DFT results

Crystal; Symmetry; Theory; Hole mass (harmonic mean over directions) [m_e]
TiSn2S6; P-3m1; PBE+D3(BJ); 0.878